DFT results

| Compound | Space group | Case | Method | Remark | Result |
|---|---|---|---|---|---|
| NiFe2Mn | P-6m2 | (11-20)-oriented surface, slab thickness = 4.9 Å | DFT-r2SCAN | - | D(E) averaged from about 0.2 eV below to about 0.2 eV above E_F 0.723 states/eV per atom; near-E_F spin polarization -60.79 %; max. atomic spin moment m_s 4.224 μB |
| AlCuNi2 | I4/mmm | (100)-oriented surface, slab thickness = 5.6 Å | mBEEF | - | D(E) averaged from about 0.2 eV below to about 0.2 eV above E_F 0.415 states/eV per atom |
| RhYGe | Pnma | (110)-oriented surface, slab thickness = 7.2 Å | DFT-PBEsol | doubtful: this method may have relaxed the cell to another structure than the given one | D(E) averaged from about 0.2 eV below to about 0.2 eV above E_F 0.850 states/eV per atom |
| CuGe2P3 | Imm2 | (010) surface, 11.3 Å film | DFT-HSE06 | - | D(E) averaged from about 0.2 eV below to about 0.2 eV above E_F 0.106 states/eV per atom |
| PtTa | P4/mmm | (110)-oriented surface, slab thickness = 13.8 Å | r²SCAN+SOC | - | D(E) averaged from about 0.2 eV below to about 0.2 eV above E_F 0.701 states/eV per atom |
| Bi4Rh | P4/nbm | (110)-oriented surface, slab thickness = 19.9 Å | DFT-r2SCAN | doubtful | D(E) averaged from about 0.2 eV below to about 0.2 eV above E_F 0.468 states/eV per atom |
| BiCuBaAs | P4/nmm | (100)-oriented surface, slab thickness = 6.5 Å | vdW-DF2 | doubtful | D(E) averaged from about 0.2 eV below to about 0.2 eV above E_F 0.789 states/eV per atom |
| LaPd8In2 | P-1 | (010) surface, 18.5 Å film | DFT-PBEsol | - | D(E) averaged from about 0.2 eV below to about 0.2 eV above E_F 0.420 states/eV per atom |